Calculated properties

Q: What does ωB97M-V//r2SCAN+rVV10 give for the ligand transfer O* + PCl3 → O-PCl2* + Cl*, which hands Cl to a top Al atom (originally bonded to 3 O) on bare α-Al2O3(0001) (1.37 nm² cell) (remark: not checked against measurements)?
A: The reaction energy relative to the separated reactants, at the most favorable site found is -1.97 eV.

Q: What does LAK on r2SCAN geometries give for an O atom (bonded to 3 In and 1 Zn at 1.94 to 2.28 Å) in amorphous oxide of In and Zn in the atomic ratio 1:2 (defect-free, quenched sample 5) (remark: such values missed their lab check; a learned potential made the glass)?
A: The ¹⁷O quadrupole coupling constant (C_Q) is -2.83 MHz.

Q: What does HSE give for silicon incorporated on the lanthanum sublattice neighboring an oxygen-site vacancy (Si<sub>La</sub>–V<sub>O</sub>) in hexagonal La<sub>2</sub>O<sub>3</sub> (charge 0, spin 1/2, on the O site with 4 La at a mean 2.39 Å, about Cs symmetry, nucleus: La with 6 O at 2.33 to 2.83 Å, 3.87 Å from the atom with the most spin) (remark: hardly checked against measurements for such a metal; this charge is never the stable one; the orbital term is left out, and may be large; the isotropic part lacks core polarization)?
A: The ¹³⁹La A-tensor principal component (smallest in magnitude) is 186 MHz, the lanthanum-139 principal hyperfine constant A<sub>2</sub> (second largest in magnitude) is 197 MHz and the largest-magnitude principal value of the HFC tensor A(¹³⁹La) is 211 MHz.

Task: estimate the rev-vdW-DF2//r2SCAN+rVV10 result for the reaction Hf(tfac)2* + 2 F* → Hf vacancy + HfF2(tfac)2(g) (tfac = trifluoroacetylacetonate) at a top Hf atom (originally bonded to 6 F; already out on the surface, 6.3 Å from its lattice site) on fluorinated monoclinic HfO2(-111), with 18.3 F per nm² (in a rebuilt form of the surface, 1.31 nm² cell) (remark: not checked against measurements; crowded by its periodic images; the surface has many rebuilt forms, and lower ones may exist; the surface is metastable, as it has a lower form).
Answer: etch product desorption energy 2.93 eV